Q: What does r2SCAN+rVV10, without spin-orbit coupling, at 300 K give for rhombohedral Ca3Pb4Se7 [R3, No. 146]?
A: The electron density-of-states effective mass is 0.89 m_e and the m*_DOS,h is 1.72 m_e.

Q: What does a calculation of effective masses (r2SCAN on HSE06's structure, without spin-orbit coupling) give for ZnCN2 [I-42d]?
A: The electron density-of-states effective mass is 0.79 m_e, the m*_DOS,h is 8.79 m_e, the direction-averaged hole mass is 2.31 m_e, the minimum CB to CB+1 separation ΔE_min around the CBM is 0.95 eV, the smallest principal value of the conduction-band effective mass tensor is 0.77 m_e and the m*_e along the heaviest axis is 0.84 m_e.